Calculated properties

According to HSE06, Tl3DyBi2S6 [C2/m] (remark: 4f levels left out) has a computed Eg of 1.50 eV.
At the HSE06 level, Cs2KFe(CN)6 [P21/c] shows a computed Eg of 3.15 eV.
At the HSE06 level, Ti4Fe8GeSi3 [R-3m] shows a computed Eg of 1.90 eV.
At the HSE06 level, PaI5Br [Imm2] shows a computed Eg of 0.00 eV.